DFT results

We ran DFT-r2SCAN on Ge on La's site next to a vacancy of O in hexagonal La2O3 [P-3m1] (charge -1, on the O site with 4 La at 2.37 to 2.45 Å) (remark: such values missed their lab check) and found that its initial-state O 1s binding-energy shift from the perfect crystal (one atom 3.6 Å from the defect's centre) is 0.03 eV, its initial-state O 1s binding-energy shift from the perfect crystal (one atom 4.1 Å from the defect's centre) is -0.13 eV and its initial-state O 1s binding-energy shift from the perfect crystal (one atom 4.4 Å from the defect's centre) is -0.41 eV. When a V_O complex with 2 N replacing 2 neighboring O, near the a-SiO2/a-InGaZnO4 interface (3.3 Å into the a-InGaZnO4 from interface 1) is calculated with DFT-HSE06 (remark: one site in one model), the net spin moment (charge state +4) is 2 μB and the largest Hirshfeld spin of one atom, on N (charge state +4) is 1.06 μB. We ran DFT-PBEsol on the band of the C-C stretch of CH3 bonded to C (the lower in wavenumber of 2 such; 2 modes per cell) at the reacting site after the step O-H* + SiMe3(NEt2) → O-SiMe2(NEt2)* + CH4 on amorphous SiO2 with 4.1 OH per nm² (1.5 nm² cell) (remark: one small patch, and a learned potential made the glass; the product may have lower forms) and found that its mean length of the stretching bonds is 1.520 Å. When the Na-Ga pair (Na_Mg–Ga_Mg) in MgO [Fm-3m, No. 225] (charge -1, spin 1/2, about C2v symmetry, nucleus: O with 5 Mg at 2.05 to 2.12 Å and 1 Ga at 2.19 Å, 2.19 Å from the atom with the most spin, mean of 2 alike) is calculated with r2SCAN on HSE06 geometries (remark: this charge is never the stable one), the quadrupole coupling eQVzz/h of ¹⁷O is -1.16 MHz and the net spin on the atom (in its Voronoi cell) is 0.073 electrons. When an O atom (bonded to 3 In and 1 Zn; 3.52 Å from the defect) at an O vacancy (charge +2; the missing O was bonded to 4 Zn; nearest metals Zn at 2.0 Å, Zn at 2.1 Å, Zn at 2.3 Å, Zn at 2.5 Å and Zn at 3.5 Å) in indium zinc oxide (amorphous, 1 In per 2 Zn) is calculated with DFT-r2SCAN (remark: not checked against measurements; a learned potential made the glass; includes a lasting rearrangement of the glass; without the cell's charged background, about 0.2 eV higher per unit of positive charge; with the core hole its sign may differ), the initial-state O 1s binding-energy shift (relative to its element's mean in the defect-free film) is 0.68 eV and the initial-state O 1s binding-energy shift (relative to the same atom without the defect) is 0.37 eV. We ran BEEF-vdW on rescaled rev-vdW-DF2 geometries on a substitutional Sc atom in the top layer of Rh(100) (remark: the same calculation in rev-vdW-DF2 missed its lab check on pure metals) and found that its substitution energy (Sc taken from solid Sc, Rh returned to solid Rh) is -2.59 eV and its segregation energy (from the like site 3.7 Å deep, negative if this site is favored) is -0.58 eV. When a Ga atom (bonded to 4 O; 2.66 Å from the defect) at interstitial H (charge -1; as H on metal; nearest metals Ga at 1.6 Å, Zn at 2.3 Å, Zn at 2.4 Å, Ga at 2.7 Å and Zn at 3.1 Å) in amorphous In-Ga-Zn oxide (In:Ga:Zn = 1:3:2) is calculated with DFT-r2SCAN (remark: such values missed their lab check; a learned potential made the glass; usually not the lowest form at this charge), the quadrupole coupling C_Q of ⁷¹Ga is 17.9 MHz and the field-gradient asymmetry η is 0.46. We ran rev-vdW-DF2 on adsorbed RhCl2 on RhAl(110) (mixed Al/Rh termination, AlCl precoverage 5.9 nm⁻²) (supercell area of 1.01 nm²) (remark: the layer rearranges into a higher form than its reference, and a lower one may exist; an adsorbed state may be short-lived) and found that its shortest bond from adsorbate Rh to surface Al is 2.35 Å, its shortest bond from adsorbate Rh to surface Rh is 2.80 Å, its shortest bond from adsorbate Cl to surface Rh is 2.69 Å and its Rh-Cl bond length within the adsorbate is 2.32 Å. We ran PBEsol (partly with r2SCAN force constants) + T-matrix and Boltzmann transport on Cr incorporated on the In sublattice in zinc-blende InAs (+1 charge state with 2 unpaired e⁻, excluding scattering by free carriers) (remark: the same calculation in r2SCAN missed its lab check on dopants that give free carriers; the defect's scattering is probably a little low; leaves out scattering by the defect's spin or reorientation; the host's gap nearly or wholly closes in this functional; sensitive to a small gap between the defect's levels) and found that its lattice thermal conductivity at 300 K (1e17 defects/cm³) is 20.8 W/(m K), its lattice thermal conductivity at 300 K (1e18 defects/cm³) is 20.7 W/(m K), its lattice thermal conductivity at 300 K (1e19 defects/cm³) is 19.5 W/(m K), its lattice thermal conductivity at 300 K (1e20 defects/cm³) is 14.0 W/(m K) and its lattice thermal conductivity at 300 K (1e21 defects/cm³) is 6.62 W/(m K). We ran PBE0-D3(BJ)//ωB97X-D3(BJ) on the reactant complex of the gas-phase protolysis W((CH3)3CN)2(N(CH3)2)2 + HCOOH → W((CH3)3CN)2(N(CH3)2)(HCOO) + HN(CH3)2 (spin singlet) (remark: not checked against measurements) and found that its enthalpy at 298 K relative to the separated reactants is -41.4 kJ/mol. We ran rev-vdW-DF2 on r2SCAN+rVV10 geometries on the reaction Sn-O + H2O → Sn-OH + H-O of one molecule with one Sn-O bond in SnO2 (amorphous) (minimum from a search over such bonds) (remark: barely checked against measurements; a learned potential made the glass; probably about 0.2 eV too low, to judge by coupled cluster on molecules; the search is unsure in glasses with a metal; the molecule may have easier ways to react; the attacked bond doesn't fully break) and found that its transition-state energy (relative to the free gas and the empty glass) is -0.32 eV. When wurtzite AlN with Mg on 8.33% of the cation sites and Ti on 8.33% of the cation sites ((0001) film at +2% biaxial strain, one quasi-random Al40Mg4Ti4N48 cell, lowest unconstrained path found for polarization reversal in 48 formula units) is calculated with DFT-PBEsol (remark: not checked against measurements), the switching barrier is 68.7 meV per formula unit. When an O atom (bonded to 3 In and 1 Zn; 2.96 Å from the defect) at an O vacancy holding one H (charge +1; as H on metal; the missing O was bonded to 1 In and 2 Zn; nearest metals Zn at 1.8 Å, Zn at 1.9 Å, In at 2.0 Å, In at 3.2 Å and In at 3.7 Å) in indium zinc oxide (amorphous, 5 In per 1 Zn) is calculated with DFT-r2SCAN (remark: not checked against measurements; a learned potential made the glass; without the cell's charged background, about 0.2 eV higher per unit of positive charge; with the core hole its sign may differ), the initial-state O 1s binding-energy shift (relative to its element's mean in the defect-free film) is 0.33 eV and the initial-state O 1s binding-energy shift (relative to the same atom without the defect) is 0.03 eV. When H2O* → OH* + H* on Ru(0001) at a DMBD precoverage of 1.3 nm⁻² (1.59 nm² cell, dmbd: 2,3-dimethylbutadiene) is calculated with RPBE//rev-vdW-DF2 (remark: any barrier to entering the layer is left out), the energy of the transition state relative to the gas-phase reactant is 0.60 eV. When the Si-N pair (Si_Hf–N_O) in ferroelectric orthorhombic HfO2 (charge +1, at a 3-fold site of O, C1 symmetry, atom: the defect's N, with 1 O, 1 Si and 1 Hf as neighbours) is calculated with DFT-r2SCAN, the single-atom (Einstein) wavenumber (stiffest axis, with all other atoms held) is 758 cm-1, the single-atom (Einstein) wavenumber (middle axis, with all other atoms held) is 542 cm-1 and the single-atom (Einstein) wavenumber (softest axis, with all other atoms held) is 321 cm-1. We ran PBEsol ΔSCF on r2SCAN+rVV10 geometries on a surface Al atom (bonded to 5 O, and to O of the adsorbate; 3.4 Å below the adsorbate-free surface's top heavy atom) beside reacted OH (turned into H2O (with H from the slab, on Al)) on amorphous Al2O3 with 7.2 OH per nm² (coverage 0.90 per nm²) (remark: its lab check passed, but had no case like this; one small patch, and a learned potential made the glass; the surface is metastable, as it has a lower form; its calibration, in a metal, may not carry over; other products may be lower) and found that its core-level Al 2p3/2 binding energy (from the vacuum level of the adsorbate-free surface, calibrated to one measured line) is 78.93 eV. When the gas-phase dissociation SeMe(NEt2)⁻ (in loosely held pieces) → SeMe⁻ + NEt2 is calculated with ωB97M-V//ωB97X-D3(BJ) (remark: not checked against measurements), the dissociation energy at 0 K is 0.45 eV. When a single Zn_Al defect 2.9 Å beneath the Al-terminated NiAl(100) surface is calculated with RPBE on rescaled rev-vdW-DF2 geometries (remark: the same calculation in rev-vdW-DF2 missed its lab check on pure metals; the clean slab may be magnetic), the substitution energy (Zn taken from solid Zn, Al returned to solid Al) is 0.67 eV. When CH3C(N)NC adsorbed on the Al/Ru-terminated RuAl(110) surface is calculated with rev-vdW-DF2, the longest C-H bond length within the adsorbate is 1.10 Å. We ran DFT-HSE06 on nitrogen vacancy near the a-Al2O3/a-Si3N4 interface (d = 3.1 Å into a-Si3N4 from interface 2, 3 Si nearest neighbors, EF − EV(a-Si3N4) = 0, N2-molecule chemical potential) (remark: one site in one model; not converged with the cell's size; not checked against measurements) and found that its formation energy (charge +1) is 0.95 eV. We ran DFT-PBEsol on a random distribution of Re on the Ta sublattice of Ta [Im-3m, No. 229] (c = 12.0/100 per lattice site) and found that its root-mean-square displacement of the atoms from their lattice sites is 0.05 Å and its largest principal strain against the perfect crystal at equal volume (in any cell, uncertain by up to 2 points) is 0.3 %. We ran DFT-HSE06 on near-interfacial V_O defect with one S atom added, a-Al2O3 on a-In3GaZn2O8 (0.4 Å into the a-Al2O3 from interface 1) (remark: one site in one model; the passivant doesn't stay bonded at the defect; its depth differs with its charge) and found that its net spin moment (charge state +6) is 0.00 μB, its length of the S atom's shortest bond, to O (charge state +6) is 1.479 Å and its intrinsic atomic orbital (IAO) charge of the S atom (charge state +6) is 1.72 e. When an N dangling bond (backed by two Si) near the interface of Si3N4 on GaN(1-100) (3.4 Å into the amorphous Si3N4 from interface 2, total charge 0, reaction: N• + H2 → N-H + H) is calculated with LC-ωPBE (remark: one path at one site in one model; not checked against measurements), the reaction energy from separated reactants to separated products is -0.45 eV. When the gas-phase oxidative addition Rh(MeCp) + Cl2 → Rh(MeCp)Cl2 is calculated with PBE0-D3(BJ)//ωB97X-D3(BJ) (remark: the same calculation in ωB97M-V missed its lab check on transition metals' reaction enthalpies), the reaction enthalpy at 298 K is -450.5 kJ/mol. We ran rev-vdW-DF2//r2SCAN+rVV10 on the removal of one surface atom as GeO(g) on Si0.5Ge0.5(100) with the buckled-dimer p(2×2) reconstruction, originally bare, with an adsorbed O density of 13.1 atoms nm⁻² (1.23 nm² supercell) (remark: not checked against measurements; a rebuilt layer, which a real surface needn't reach; an upper bound; one random arrangement of the alloy) and found that its removal energy (at the easiest site found, with any ligands taken from the surface) is 4.79 eV. When a regular As-As bond near the interface of Al2O3 on As-terminated In0.5Ga0.5As(001) (1.2 Å into the In0.5Ga0.5As from interface 1, the upper As-terminated (001) face of In0.5Ga0.5As against Al2O3, total charge 0, reaction: among the atoms of As-As + NH3, a step that breaks As-Al, O-Al and N-H and forms As-H) is calculated with RPBE (remark: one path at one site in one model; the products have a lower arrangement; not checked against measurements), the energy of the final state relative to the neutral site alone and NH3 in the gas is 0.88 eV. We ran HSE06 on r2SCAN geometries on an O atom (bonded to 2 In and 2 Zn; 2.72 Å from the defect) at an O vacancy with one H 3.6 Å away (charge -1; as H on metal; the missing O was bonded to 3 In and 1 Ga; the metals nearest to the vacant site are Zn at 1.5 Å, Ga at 1.6 Å, In at 2.5 Å, Zn at 2.8 Å and Zn at 3.5 Å) in amorphous indium gallium zinc oxide with an atomic ratio of In:Ga:Zn = 3:1:2 (remark: such values missed their lab check; a learned potential made the glass; it may ionize in a larger cell; metals trap two of the electrons, and in HSE06 such forms are almost never as stable as charge +1) and found that its quadrupole coupling C_Q of ¹⁷O is 1.44 MHz. We ran r2SCAN ΔSCF on r2SCAN+rVV10 geometries on a C atom (bonded to 3 H and Si; one of 3 alike) of intact adsorbed SiMe3(NMe2) on bare GaAs (110) substrate (surface concentration Γ = 0.74 nm⁻²) (remark: not checked against measurements) and found that its core-level C 1s binding-energy shift (relative to C bonded to 3 H and Si in gaseous SiMe3(NMe2)) is -0.09 eV. When Si–Si bond scission by HF2⁻ in water for the silicon model cluster Si(OH)3–SiH2F (associative pathway, 3 additional explicit waters, etchant concentration 1 mol/L) is calculated with r2SCAN-D4/SMD//B3LYP-D4 (remark: this method missed its lab check; the change with temperature is unreliable), the log10 of the Eyring rate per bond in s⁻¹ (80 °C, 1 mol/L of etchant) is 3.2. When vacancy-mediated Cd diffusion in Cu [Fm-3m, No. 225] (Cu-site substitutional–vacancy pair, vacancy also on the Cu site) is calculated with RPBE on r2SCAN geometries (remark: not checked against measurements), the migration barrier (in all three dimensions) is 0.68 eV, the top of the highest hop in which the guest moves (above the lowest guest-vacancy pair) is 0.35 eV and the solute-vacancy binding energy (positive if they attract) is 0.23 eV. We ran DD-RSH-CAM on Ir on Li's site in ferroelectric LiNbO3 [R3c] (remark: a further charge may be stable; the carriers may be the host's own; a charge may not be stable) and found that its highest stable charge is 6 e. When an O atom (bonded to 2 In and 1 Ga; 2.83 Å from the defect) at interstitial H (charge -1; as H on metal; nearest metals In at 1.8 Å, In at 2.1 Å, Zn at 3.0 Å, In at 3.1 Å and In at 3.4 Å) in amorphous indium gallium zinc oxide with an atomic ratio of In:Ga:Zn = 4:1:1 is calculated with HSE06 on r2SCAN geometries (remark: such values missed their lab check; a learned potential made the glass; usually not the lowest form at this charge), the quadrupole coupling C_Q of ¹⁷O is 4.52 MHz.